Computed values

We ran hybrid DFT (HSE06) on Te_Zn in rhombohedral Zn₂TeSe in R3m, #160 (crystallographic site 3a located at 0, 0, 0) and found that its trap level Et − Ev (+2/+1) is 0.25 eV, its trap depth Ec − Et (+2/+1) is 1.29 eV, its trap level Et − Ev (+1/0) is 0.60 eV, its trap depth Ec − Et (+1/0) is 0.94 eV, its trap level Et − Ev (0/−1) is 1.16 eV and its trap depth Ec − Et (0/−1) is 0.39 eV.

We ran DD-RSH-CAM on interstitial O in alpha-quartz GeO2 in P3121 (remark: further charges may be stable) and found that its trap level Et − Ev (−1/−2) is 5.89 eV and its trap depth Ec − Et (−1/−2) is 2.04 eV.

When Liᵢ–Pt_Si in diamond cubic silicon in Fd3̄m, #227 is calculated with DFT (r2SCAN), the trap level Et − Ev (+1/0) is 0.32 eV and the trap level Et − Ev (0/−1) is 0.67 eV.

We ran DD-RSH-CAM on interstitial Ti in Sr5Ti2N6 in C2/c (remark: further charges may be stable) and found that its trap level Et − Ev (+4/+3) is 1.66 eV, its trap depth Ec − Et (+4/+3) is 1.42 eV, its trap level Et − Ev (+3/+2) is 2.29 eV, its trap depth Ec − Et (+3/+2) is 0.79 eV, its trap level Et − Ev (+2/0) is 2.64 eV and its trap depth Ec − Et (+2/0) is 0.44 eV.

When Fe on Ga's site in wurtzite GaSb in P63mc is calculated with r2SCAN+rVV10 with HSE06 band edges, the trap level Et − Ev (0/−1) is 0.14 eV and the trap depth Ec − Et (0/−1) is 0.60 eV.

When C on Al's site next to Cl on O's site in alpha-Al2O3 in R-3c is calculated with DFT (r2SCAN) (remark: C_Al–Cl_O(-2) can rearrange into a lower defect; C_Al–Cl_O(-2) has rearranged away from the named sites; C_Al–Cl_O can rearrange into a lower defect), the trap level Et − Ev (0/−2) is 4.55 eV.

We ran DD-RSH-CAM on Y on Si's site in beta-Si3N4 in P63/m and found that its trap level Et − Ev (0/−1) is 1.39 eV and its trap depth Ec − Et (0/−1) is 5.53 eV.

When Al_B in gamma-boron (4g site at (0.33, 0.98, 0)) is calculated with hybrid DFT (HSE06), the trap level Et − Ev (+2/+1) is 0.50 eV, the trap depth Ec − Et (+2/+1) is 1.71 eV, the trap level Et − Ev (+1/0) is 0.81 eV and the trap depth Ec − Et (+1/0) is 1.41 eV.